DFT results

amorphous SiO2 with 4.1 OH per 100 Å² of surface, reaction O-H* + AlMe2(OiPr) → O-AlMe2* + iPrOH (AlMe2(OiPr) = isopropoxodimethylaluminium) at a full inhibitor layer of bis(dimethylamino)dimethylsilane (bound by SiMe2(NMe2)2 + H* → SiC4H12N* + C2H7N; 2.1 per nm²), lateral cell area: 1.45 nm² | HSE06-D3(BJ)//r2SCAN+rVV10 (remark: not checked against measurements; one patch of a glass that a learned potential made; the slab has a lower form) | energy of the adsorbed products relative to the separated reactants -1.27 eV | net reaction energy with reactants and products at infinite separation -0.43 eV
surface reaction SiH2_ads → SiH_ads + H_ads on single-crystal Rh(111) | RPBE//rev-vdW-DF2 (remark: not checked against measurements; a bond is so stretched that an adsorbate may be little more than its pieces) | ΔE of reaction with adsorbates at infinite separation -0.61 eV
reaction Ru(cymene)(chd)* + O* → Ru(cyclo[C(CH(CH2)(CH3))CHCHC(CH3)CHCH])(chd)* + OH* on Ru(10-15), chd: 1,3-cyclohexadiene, cymene: p-cymene | rev-vdW-DF2 (remark: this method puts whole depositions too far uphill) | ΔE of reaction with adsorbates at infinite separation 0.47 eV
surface reaction OH(ads) → H(ads) + O(ads) on Al-terminated RuAl(100) | r2SCAN+rVV10//rev-vdW-DF2 (remark: not checked against measurements) | ΔE of reaction with adsorbates at infinite separation 0.29 eV
CH2N_ad → HCN_ad + H_ad on PtSi (011) (Si-terminated, axes b < a < c) | RPBE//rev-vdW-DF2 (remark: not checked against measurements) | ΔE of reaction with adsorbates at infinite separation 0.12 eV
the reaction cyclo[CH(SiCl2)CHCHCHCH]* → cyclo[CH(SiCl)CHCHCHCH]* + Cl* on Si-terminated CoSi2(111) | RPBE//rev-vdW-DF2 (remark: not checked against measurements) | ΔE of reaction with adsorbates at infinite separation 0.01 eV
H-covered Si(001)-2×1, reaction Ge (second layer) + Si (top layer) → Ge (top layer) + Si (second layer) (direct exchange between the top two layers; the two bonded atoms swap places directly, with no adatom or vacancy to help), 2.36 nm² slab cell | r2SCAN+rVV10 (remark: not checked against measurements; a bare dimer is flat rather than buckled in some state) | energy of reaction 0.11 eV
surface reaction SiHF2_ads → SiF2_ads + H_ads on single-crystal Mo(111) | r2SCAN+rVV10//rev-vdW-DF2 (remark: not checked against measurements) | ΔE of reaction with adsorbates at infinite separation -0.10 eV
CH3N(CH3)CHC* dissociation into N(CH3)2* and CHC* on the Al/Ni-terminated NiAl(110) surface | optB88-vdW//rev-vdW-DF2 (remark: not checked against measurements) | ΔE of reaction with adsorbates at infinite separation 0.46 eV
AlH(CH3)2I* dissociation into AlH(CH3)I* and CH3* on the Al/Sc-terminated Al3Sc(111) surface | optB88-vdW//rev-vdW-DF2 (remark: this method puts whole depositions too far uphill) | ΔE of reaction with adsorbates at infinite separation 0.01 eV
Si(111), with one H on each top Si atom, etch step (*Si)Si(OH)3 + H2O(g) + H2O(g) → *SiH + H2O(g) + Si(OH)4(g) (H2O breaking the last Si-Si back bond, with a second H2O as the proton's relay; once the site has reacted with 2 H2O), 1.15 nm² cell | RPBE//r2SCAN+rVV10 (remark: not checked against measurements; may include the relief of strain in an etched pit) | reaction energy ΔEr (free reactants → free products) -1.84 eV | E(adsorbed products) − E(separated reactants) -1.63 eV | E_des (both gaseous products together) -0.21 eV
surface reaction CH2CO_ads → CH2C_ads + O_ads on single-crystal Pt(111) | optB88-vdW//rev-vdW-DF2 (remark: not checked against measurements) | ΔE of reaction with adsorbates at infinite separation 0.77 eV
the reaction CCH2CHC* → CCHCHC* + H* on Ir(111) | r2SCAN+rVV10//rev-vdW-DF2 (remark: not checked against measurements) | ΔE of reaction with adsorbates at infinite separation -0.23 eV
F-covered monoclinic HfO2(-111), 18.3 F atoms/nm², ligand transfer F* + GeCl4 → Cl* + GeFCl3, which hands Cl to a top Hf atom (originally bonded to 5 F and 3 O), lateral cell area of 1.31 nm² | ωB97M-V//r2SCAN+rVV10 (remark: not checked against measurements; other bonds change too; the product has a lower form; the starting site has a lower form; the surface is metastable, as it has a lower form) | reaction energy ΔE = E(separated products) − E(separated reactants) 1.32 eV | energy of the desorbed gaseous product relative to its adsorbed state 1.25 eV
reaction Ti(CH3CH(CH3)O)3* → Ti(CH3CH(CH3)O)2* + CH3CH(CH3)O* on Si-terminated C54-TiSi2(111) | RPBE//rev-vdW-DF2 (remark: this method puts whole depositions too far uphill) | ΔE of reaction with adsorbates at infinite separation 0.65 eV
surface reaction CH3NH_ads → CH2NH_ads + H_ads on single-crystal Ni(111) | RPBE//rev-vdW-DF2 (remark: not checked against measurements) | ΔE of reaction with adsorbates at infinite separation 0.34 eV
clean W(110) surface, reaction Ru(tmm)(CO)3 → C7H5O3Ru* + H* (by C-H scission; Ru(tmm)(CO)3 = tricarbonyl(trimethylenemethane)ruthenium) at a full inhibitor layer of butanethiol (bound by BuSH → C4H9* + S* + ½ H2; 2.7 per nm²), less one molecule per cell,, lateral cell area: 1.48 nm² | optB88-vdW//r2SCAN+rVV10 (remark: not checked against measurements; no path to this product was searched; other bonds change too; the inhibitors move aside, over an unknown barrier) | energy of the adsorbed products relative to the separated reactants -3.56 eV
decomposition of adsorbed Al(Me-amd)(C2H5)2 to surface-bound Al(Me-amd)(C2H5) and C2H5 fragments over Al/Co-terminated CoAl(110), Me-amd: N,N'-dimethylacetamidinate | optB88-vdW//rev-vdW-DF2 (remark: this method puts whole depositions too far uphill) | ΔE of reaction with adsorbates at infinite separation -0.35 eV
the reaction CH3CC* → CH2CC* + H* on Co(0001) | RPBE//rev-vdW-DF2 (remark: not checked against measurements) | ΔE of reaction with adsorbates at infinite separation 0.45 eV
surface reaction cyclo[C(CH2CH3)(SiCl3)CHCHCHCH](ads) → cyclo[C(CH2CH3)(SiCl2)CHCHCHCH](ads) + Cl(ads) on NiSi(111) with mixed Ni/Si termination | optB88-vdW//rev-vdW-DF2 (remark: not checked against measurements) | ΔE of reaction with adsorbates at infinite separation -1.28 eV
Mo(NH2)Cl4* + H* → Mo(NH2)Cl3* + HCl* on the Mo/N-terminated β-Mo2N(001) surface | r2SCAN+rVV10//rev-vdW-DF2 (remark: this method puts whole depositions too far uphill; may include the slab's own magnetism) | ΔE of reaction with adsorbates at infinite separation 1.35 eV
surface reaction CHCHCHCHCC_ads → CCHCHCHCC_ads + H_ads on single-crystal Cu(111) | r2SCAN+rVV10//rev-vdW-DF2 (remark: not checked against measurements) | ΔE of reaction with adsorbates at infinite separation 0.08 eV
hydroxylated anatase TiO2(001), with 4.7 terminal OH per nm², reaction O-H* + MoO2Cl2 → O-MoO2Cl* + HCl (first ligand exchange), 1.28 nm² cell | rev-vdW-DF2//r2SCAN+rVV10 (remark: not checked against measurements) | net reaction energy including product desorption, from separated reactants to separated products -0.07 eV | energy of reaction from isolated reactants to isolated products, at the best site identified -0.32 eV | reaction energy to the adsorbed product state, referenced to the separated reactants, before desorption -0.54 eV | energy needed to release the adsorbed product into the gas phase 0.47 eV
Al(C2H5)3* + Ti(CH3)Cl3* -> Al(C2H5)3Cl* + Ti(CH3)Cl2* on γ-TiAl(110) with Al termination | rev-vdW-DF2 (remark: this method puts whole depositions too far uphill) | ΔE of reaction with adsorbates at infinite separation 0.50 eV
dissociation of adsorbed SiH3SiH2 into adsorbed SiH3 and SiH2 on the Si-terminated NiSi2(111) surface | optB88-vdW//rev-vdW-DF2 (remark: not checked against measurements) | ΔE of reaction with adsorbates at infinite separation -0.17 eV
amorphous Ta2O5 with 4.7 OH per nm², reaction O-H* + Hf(NMe2)4 → O-Hf(NMe2)3* + HNMe2 (Hf(NMe2)4 = tetrakis(dimethylamido)hafnium) at a full inhibitor layer of acetic acid (bound by AcOH + OH* → C2H3O2* + H2O; 3.9 per nm²), less one molecule per cell,, 1.27 nm² cell | optB88-vdW//r2SCAN+rVV10 (remark: not checked against measurements; one patch of a glass that a learned potential made; the slab has a lower form) | energy of the adsorbed products relative to the separated reactants -2.55 eV
amorphous Si3N4 surface with 4.3 NH2 nm⁻² and 4.3 NH nm⁻², reaction N-H* + SiH3(NiPr2) → N-SiH3* + HNiPr2 (SiH3(NiPr2) = (diisopropylamino)silane), lateral cell area: 1.16 nm² | rev-vdW-DF2//r2SCAN+rVV10 (remark: not checked against measurements; its edge-sharing tetrahedra may be unusually reactive; one patch of a glass that a learned potential made; the slab has a lower form) | energy of the adsorbed products relative to the separated reactants -0.82 eV | net reaction energy with reactants and products at infinite separation -0.48 eV | energy cost of desorbing the volatile by-product 0.34 eV